Formula; Case; Method; Remark; Result
low-density a-InGaZnO4 model with ρ = 5.24 g·cm⁻³; "O atom (bonded to 1 In, 1 Ga and 1 Zn; 2.86 Å from the defect) at an O vacancy holding one H (charge -1; as H on metal; the missing O was bonded to 2 In and 1 Zn; nearest metals In at 1.6 Å, In at 1.8 Å, Zn at 2.2 Å, Zn at 2.6 Å and In at 3.4 Å)"; DFT (r2SCAN); "such values missed their lab check; a learned potential made the glass; metals trap two of the electrons, and in HSE06 such forms are almost never as stable as charge +1"; "C_Q(¹⁷O) 4.88 MHz; EFG asymmetry parameter η 0.22"
amorphous In-Ga-Zn-O (In:Ga:Zn = 3:2:1); "O atom (of a hydroxyl; neighbours In at 2.10 Å (which has 5 O), Zn at 2.17 Å (5 O), In at 2.41 Å (4 O); H at 0.979 Å; 0.98 Å from the defect) at interstitial H (charge -1; as a hydroxyl; nearest metals Zn at 2.3 Å, In at 2.5 Å, Ga at 2.6 Å, In at 2.8 Å and In at 3.4 Å)"; DFT (r2SCAN); "such values missed their lab check; a learned potential made the glass; it may ionize in a larger cell; metals trap two of the electrons, and in HSE06 such forms are almost never as stable as charge +1"; "C_Q(¹⁷O) -5.10 MHz; EFG asymmetry parameter η 0.45"
amorphous In2O3; "O atom (bonded to 3 In; to 4 In without the defect; 2.90 Å from the defect) at interstitial H (charge -1; as a hydroxyl; nearest metals In at 2.4 Å, In at 2.5 Å, In at 2.6 Å, In at 2.8 Å and In at 3.1 Å)"; LAK on r²SCAN geometries; "such values missed their lab check; a learned potential made the glass; the structure isn't a minimum in HSE06; metals trap two of the electrons, and in HSE06 such forms are almost never as stable as charge +1; includes a lasting rearrangement of the glass"; C_Q(¹⁷O) 4.48 MHz
amorphous In-Ga-Zn-O (In:Ga:Zn = 1:3:6); O atom (bonded to 1 In, 1 Ga and 2 Zn at 1.87 to 2.47 Å), quenched, defect-free, sample ID 1; HSE06 on r²SCAN geometries; "such values missed their lab check; a learned potential made the glass; the sign means little, as η is near 1"; C_Q(¹⁷O) 2.99 MHz
amorphous In-Ga-Zn-O (In:Ga:Zn = 4:2:3); "O atom (bonded to 1 Ga and 3 Zn; to 1 Ga and 2 Zn without the defect; 3.17 Å from the defect) at an O vacancy (charge 0; the missing O was bonded to 1 In, 1 Ga and 1 Zn; nearest metals Ga at 1.6 Å, Zn at 1.7 Å, In at 2.3 Å, In at 3.0 Å and Zn at 3.1 Å)"; DFT (r2SCAN); "such values missed their lab check; a learned potential made the glass; the sign means little, as η is near 1"; "C_Q(¹⁷O) 3.02 MHz; EFG asymmetry parameter η 0.98"
amorphous In-Ga-Zn-O (In:Ga:Zn = 1:1:2); "O atom (bonded to 1 Ga and 2 Zn; 3.21 Å from the defect) at an O vacancy (charge 0; the missing O was bonded to 2 In and 2 Zn; nearest metals Zn at 1.7 Å, In at 1.7 Å, In at 2.3 Å, Zn at 3.0 Å and Ga at 3.5 Å)"; HSE06 on r²SCAN geometries; "such values missed their lab check; a learned potential made the glass; the structure isn't a minimum in HSE06"; C_Q(¹⁷O) 5.07 MHz
amorphous In-Ga-Zn oxide (In:Ga:Zn = 10:1:1); O atom (bonded to 2 In and 1 Ga at 1.82 to 2.08 Å), defect-free, quenched sample 2; LAK on r²SCAN geometries; "such values missed their lab check; a learned potential made the glass"; C_Q(¹⁷O) 4.63 MHz
amorphous In-Ga-Zn oxide (In:Ga:Zn = 3:1:2); O atom (bonded to 2 In and 1 Zn at 2.05 to 2.20 Å), defect-free, quenched sample 2; HSE06 on r²SCAN geometries; "such values missed their lab check; a learned potential made the glass"; C_Q(¹⁷O) 3.44 MHz